Computed values

We ran DFT (LDA) on ZrO2 with the monoclinic P21/c structure and 6.25% cationic substitution by Ce (zero external stress, random alloy modelled by one Zr30Ce2O64 SQS) and found that its shortest axis of the pseudocubic unit cell is 5.115 angstrom, its b_pc (a_pc ≤ b_pc ≤ c_pc) is 5.201 angstrom and its pseudocubic long-axis length is 5.263 angstrom.
When an ordered monolayer of the carboxylic acid C12H24O2 (R-COOH → RCOO* + H*, R = undecyl, H* on a surface anion) on clean monoclinic HfO2(001) is calculated with optB88-vdW on rev-vdW-DF2 geometries (remark: this kind of calculation missed its lab check; at one density or more, includes a rearrangement of the surface), the surface coverage giving the lowest energy per molecule, out of 2.53 and 3.79 is 2.53 molecules/nm².
When a Zn atom (neighbours O at 1.94, 1.96, 1.97 and 2.13 Å; nearest metal Ga at 2.79 Å; 2.54 Å from the defect) at interstitial H (charge +1; as a hydroxyl; nearest metals Zn at 2.5 Å, Zn at 2.5 Å, Zn at 2.5 Å, In at 2.6 Å and Zn at 3.1 Å) in amorphous oxide with a metal composition of In:Ga:Zn = 1:3:6 is calculated with DFT-r2SCAN (remark: such values missed their lab check; a learned potential made the glass), the C_Q (e²qQ/h) of ⁶⁷Zn is 23.4 MHz and the quadrupolar asymmetry parameter η_Q is 0.28.
When an O atom (bonded to 2 In and 2 Zn; 3.00 Å from the defect) at an O vacancy (charge 0; the missing O was bonded to 3 In and 1 Ga; nearest metals In at 1.3 Å, Ga at 2.0 Å, In at 2.4 Å, In at 2.5 Å and Zn at 3.1 Å) in amorphous oxide with a metal composition of In:Ga:Zn = 1:2:1 is calculated with DFT-r2SCAN (remark: not checked against measurements; a learned potential made the glass; with the core hole its sign may differ), the initial-state O 1s core-level binding energy shift relative to the O average in the defect-free film is 0.12 eV and the O 1s binding energy shift in the initial-state approximation, relative to the same atom without the defect is -0.20 eV.
When a B-for-Si substitution next to a B-for-Si substitution (BSi–BSi) in alpha-quartz silicon dioxide [P3221] (charge -1, C1 symmetry, local vibrational mode: the highest of 3, in a phonon gap) is calculated with DFT-r2SCAN (remark: its lab check passed, but had no case like this), the harmonic frequency shift Δω of the defect with a ¹⁰B–¹⁰B pair relative to ¹¹B–¹¹B is 20.5 cm-1 and the vibrational isotope shift Δν in the harmonic approximation with one nearby Si changed from ²⁸Si to ³⁰Si is -4.1 cm-1.
We ran DD-RSH-CAM on a F-for-O substitution (FO) in cubic scandium(III) oxide (remark: a charge may not be stable; this method missed its lab check on levels) and found that its zero-phonon line (ZPL) for hole capture at q = 0 is 6.38 eV, its Franck–Condon relaxation energy on hole trapping by the 0 charge state is 1.32 eV, its average vibrational quantum for hole capture by a center of charge 0 is 63 meV, its lower bound on the Huang–Rhys factor S for hole capture in charge state 0 is 20.9, its classical energy barrier for hole capture by multiphonon emission at charge 0 is 4.86 eV and its emission maximum assuming radiative hole capture by a center of charge 0 is 5.06 eV.
When the reaction C6H5S* + H2 → PhSH + H* at a full inhibitor layer of benzenethiol (bound by PhSH + OH* → C6H5S* + H2O; 2.7 per nm²) on a-Al2O3 (7.2 OH/nm²) (1.11 nm² slab cell, gas phase at 10 Pa) is calculated with transition-state theory on optB88-vdW//r²SCAN+rVV10 (remark: r2SCAN+rVV10 missed its lab check on layers' densities and losses; one patch of a glass that a learned potential made; the reference surface relaxed to a lower form; the slab has a lower form), the Arrhenius desorption energy E_des of the gaseous product, T = 250 °C is 1.01 eV and the log10[k_des(product) (s⁻¹)] at 250 °C is 8.2.
We ran DFT-r2SCAN on an ordered alloy with Cd substituting for 1 of 8 Ga atoms in gallium(III) arsenide [F-43m] (modeled as electrically neutral Ga7CdAs8 in a F-43m cell) and found that its average lattice constant a (per host unit cell) is 5.718 angstrom and its (V_alloy − V_host) per Cd atom is 9.4 Å^3.
We ran RPBE//r²SCAN+rVV10 on the reaction OH(surface) + HCl(g) → Cl(surface) + H2O(g) on Si(100)-(2×1) with mixed OH/H termination (one OH and one H on every dimer, all OH on a common side of the row) in which 2.5 OH/nm² have been swapped for Cl (surface area of 1.18 nm² per cell) (remark: r2SCAN+rVV10 missed its lab check on metals) and found that its coverage-averaged reaction energy, 0 → this coverage is -0.19 eV and its average reaction energy from 1.7 per nm² to this coverage is -0.17 eV.
When the gas-phase reaction PH2(tBu) → PH3 + Me2C=CH2 is calculated with transition-state theory on ωB97M-V//PBE0-D3(BJ) (remark: not checked against measurements), the log10 of the high-pressure-limit rate constant in s⁻¹ at 200 °C is -18.2, the log10 of the high-pressure-limit rate constant in s⁻¹ at 300 °C is -12.6 and the log10 of the high-pressure-limit rate constant in s⁻¹ at 400 °C is -8.6.
We ran PBEsol (partly with r²SCAN force constants) + T-matrix and Boltzmann transport on Ag on Si's site in 3C-SiC [F-43m] (neutral, 3 unpaired electrons, 1e20 defects/cm³) (remark: the same calculation in r2SCAN missed its lab check; leaves out scattering by the defect's spin or reorientation; from a small supercell, whose images affect the defect strongly) and found that its mode-averaged phonon-defect scattering rate at 2 THz with only the interatomic force constants (IFCs) perturbed is 0.13 ns⁻¹, its mode-averaged phonon-defect scattering rate at 3 THz with only the interatomic force constants (IFCs) perturbed is 0.77 ns⁻¹, its mode-averaged phonon-defect scattering rate at 4 THz with only the interatomic force constants (IFCs) perturbed is 3.2 ns⁻¹, its mode-averaged phonon-defect scattering rate at 6 THz with only the interatomic force constants (IFCs) perturbed is 87 ns⁻¹, its mode-averaged phonon-defect scattering rate at 8 THz with only the interatomic force constants (IFCs) perturbed is 110 ns⁻¹ and its mode-averaged phonon-defect scattering rate at 12 THz with only the interatomic force constants (IFCs) perturbed is 87 ns⁻¹.
We ran DFT-PBEsol on interstitial As in diamond-cubic Ge [Fd-3m] (charge -1) (remark: from a small supercell, whose images affect the defect strongly) and found that its distance between As and its nearest Ge neighbour is 2.40 angstrom, its distance between As and its 2nd closest neighboring Ge atom is 2.43 angstrom, its As–Ge distance (3rd nearest Ge atom) is 2.44 angstrom, its As–Ge distance (4th nearest Ge atom) is 3.01 angstrom, its As–Ge distance (5th nearest Ge atom) is 3.09 angstrom and its As–Ge distance (6th nearest Ge atom) is 3.14 angstrom.
We ran r²SCAN + a Boltzmann size-effect model on rock-salt tantalum monocarbide [Fm-3m] ((111) surface orientation, in-plane transport direction orthogonal to [10-1], no grain boundaries, purely diffuse surface scattering) (remark: not checked against measurements; its bulk resistivity comes from a calculation that missed its lab check; the phonons aren't converged) and found that its line resistivity at 295 K (5 nm CD, aspect ratio 1) is 35.2 μΩ·cm, its line resistivity at 295 K (10 nm CD, aspect ratio 1) is 27.5 μΩ·cm and its line resistivity at 295 K (20 nm CD, aspect ratio 1) is 24.1 μΩ·cm.
We ran r²SCAN+rVV10 on Mo(C6H6)2 adsorbed on a full inhibitor layer of acetylacetone (enol) (bound by Hacac → C5H7O2* + ½ H2; 3.3 per nm²) on bare Mo(110) (1.54 nm² cell) (remark: not checked against measurements; a structure isn't fully relaxed) and found that its energy of molecular adsorption, with negative values meaning bound is -0.57 eV.
We ran r²SCAN+rVV10//rev-vdW-DF2 on Al(Me-amd)I2* → Al(Me-amd)I* + I* on the Al/Ni-terminated NiAl(110) surface (Me-amd: N,N'-dimethylacetamidinate) (remark: the same calculation in rev-vdW-DF2 missed its lab check; an earlier saddle may be higher; the top lies below the separated reactants or products) and found that its reaction barrier measured from the adsorbed reactant is -0.17 eV and its apparent activation energy relative to the gas-phase reactant is -2.07 eV.
We ran CCSD(T)//ωB97X-D3(BJ) on gas-phase negative ion formation via e⁻ + SO(OH)2 → SO2(OH)⁻ + H (parent molecule: sulfurous acid) (remark: not checked against measurements) and found that its thermochemical threshold E_th(0 K) is 0.45 eV.
We ran r²SCAN+rVV10 on rescaled PBEsol geometries on the Mo solute atom at the (111) surface of copper [Fm-3m] (unreconstructed stepped (332) surface with 11.7 Å wide terraces separated by close-packed, {111}-microfaceted B steps, one Mo every 7.6 Å along the step direction) (remark: not checked against measurements; a single point with large forces left, so relaxing it would change the energy; relaxed with another moment than this method's; a lower electronic state may be missing) and found that its step binding energy (most stable step site vs. most stable terrace site, positive if the step is favored) is 0.26 eV, its step energy change Δβ per unit length (Mo moved from terrace to step) is -35 meV/Å, its log10 of the step-to-terrace site occupancy ratio (most stable site of each, dilute Boltzmann estimate at 25 °C) is 4.4, its log10 of the step-to-terrace site occupancy ratio (most stable site of each, dilute Boltzmann estimate at 200 °C) is 2.8 and its log10 of the step-to-terrace site occupancy ratio (most stable site of each, dilute Boltzmann estimate at 400 °C) is 2.0.
When an O atom (neighbours Zn at 1.97 Å (which has 4 O), Zn at 1.99 Å (4 O), In at 2.16 Å (6 O), In at 2.24 Å (6 O); H at 2.16 Å; 2.16 Å from the defect) at interstitial H (charge 0; as H on metal; nearest metals Zn at 1.8 Å, Ga at 2.6 Å, Zn at 2.8 Å, In at 2.8 Å and In at 3.1 Å) in amorphous oxide with a metal composition of In:Ga:Zn = 4:2:3 is calculated with DFT-r2SCAN (remark: a learned potential made the glass; the structure isn't a minimum in HSE06; this form is never the stable one in HSE06), the oxygen-17 isotropic hyperfine coupling (HFC) is -70.0 MHz, the principal value of A(¹⁷O) with the smallest magnitude is -44.0 MHz, the principal ¹⁷O hyperfine coupling constant of intermediate magnitude is -44.0 MHz and the oxygen-17 principal hyperfine parameter A of largest magnitude is -122 MHz.
We ran rev-vdW-DF2 on single sodium adatom on suspended monolayer TaS2 (1H polytype) without defects (adsorption site, 48-atom periodic sheet) and found that its WF, atom side is 4.93 eV.
We ran r²SCAN+rVV10 on the reaction benzotriazole → C6H4N3* + H* (by C-H scission) on bare ruthenium(0001) (A = 1.01 nm² per cell) (remark: this method missed its lab check on barriers) and found that its transition-state energy relative to the adsorbed state is 0.91 eV and its E_TS − E(separated reactants) is -2.23 eV.
When the gas-phase reaction SnH2(NMe3) → SnH2 + NMe3 is calculated with ωB97M-V//PBE0-D3(BJ) (remark: not checked against measurements), the bond dissociation enthalpy at 298 K is 102.2 kJ mol⁻¹, the ΔG_rxn at 298 K and 1 bar is 59 kJ mol⁻¹, the ΔG_rxn at 500 K and 1 bar is 29 kJ mol⁻¹ and the ΔG_rxn at 700 K and 1 bar is 1 kJ mol⁻¹.
When a Cl atom (bonded to Zr of the surface) of reacted HCl (split into Cl (on Zr) and H (on O)) on clean m-ZrO2(-111) (surface concentration Γ = 0.75 nm⁻²) is calculated with PBEsol ΔSCF on r²SCAN+rVV10 geometries (remark: its lab check passed, but had no case like this; other products may be lower), the Cl 2p3/2 XPS binding energy referred to the vacuum level of the surface before adsorption and calibrated to a single measured peak is 203.31 eV.
When the gas-phase reaction Co(CF3)(CO)4 → Co(CF3)(CO)3 + CO is calculated with PBE0-D3(BJ), the length of the Co-C bond to the dissociating ligand before dissociation is 1.796 angstrom, the Wiberg-Mayer bond order to the leaving group (total) is 0.63, the relaxed force constant of the bond that breaks is 236 N/m, the net Bader charge on the leaving group in the reactant is -0.07 e and the D_e to unrelaxed fragments is 178 kJ mol⁻¹.
We ran rev-vdW-DF2 on SiHCl* → SiH* + Cl* on the Si-terminated Mo3Si(110) surface (remark: not checked against measurements) and found that its reaction energy with each species adsorbed separately is 0.05 eV.